| Compound | Space group | Case | Method | Result |
|---|---|---|---|---|
| CaIrGe2 | Immm | (103) surface | r2SCAN | surface energy γ 0.91 J/m² |
| SrBi3 | Pm-3m | - | PBEsol | atomic volume 31.0 Å^3/atom |
| CdAsP | I2₁2₁2₁, #24 | - | r²SCAN+rVV10 | atomic volume 23.4 Å^3/atom |
| Sr₂PtN₂ | I4/mmm, #139 | (110) surface | r2SCAN | surface energy γ 0.62 J/m² |
| TaXe₁₅N₁₆H₁₆O₄₈F₃₂ | Cm, #8 | - | HSE06 | theoretical band gap including spin-orbit coupling 2.66 eV |
| chalcopyrite BeGeAs₂ | - | (100) surface | r²SCAN+rVV10 | surface energy γ 1.13 J/m² |
| SrMgO2 | Pnma | - | HSE06 | theoretical band gap 4.69 eV |
| Y₂Co₂Zn | Immm, #71 | - | r2SCAN | theoretical band gap 0.00 eV |